1. SnSc2ZnN4 (space group #82), same cell size and shape as ZnAl2SnN4: r2SCAN+D3(BJ) mean electronic dielectric constant ε_∞ 6.122, directionally averaged long-wavelength refractive index 2.474, signed birefringence (n_ε − n_ω) -0.014